First-principles data

amorphous HfO2 with 6.7 OH per 100 Å² of surface, reaction HfCl4 → HfCl3* + Cl* at a full inhibitor layer of dichlorodimethylsilane (bound by SiMe2Cl2 + H* → SiC2H6Cl* + HCl; 3.3 per nm²), less one molecule per cell,, 1.19 nm² supercell by HSE06-D3(BJ)//r²SCAN+rVV10 (remark: not checked against measurements; one patch of a glass that a learned potential made) → energy of the adsorbed products relative to the separated reactants -1.44 eV